r2SCAN run on Ag2AuSn (P3m1) finished: enthalpy of formation = 0.11 eV atom⁻¹
LDA run on LiCoIrSi (F-43m), 1:1 superlattice finished: isotropic aggregate VS = 3.319 km/s, Debye temperature from elastic constants = 497.6 K
PBEsol run on Cr2Ru3Rh3Zn4 (Pmmm), 1:1 superlattice finished: net magnetization = 0.16 Bohr magnetons per atom
r2SCAN run on ordered PbSi2.5Ge2.5 (Pm), 1:1 superlattice finished: volume = 24.1 Å^3/atom